With r2SCAN+D3(BJ), we obtain for the (100) surface of Sc4CS3 (space group I4/mmm) (12.6 Å film) a density of states within about 0.2 eV of the Fermi energy of 0.427 states/eV per atom.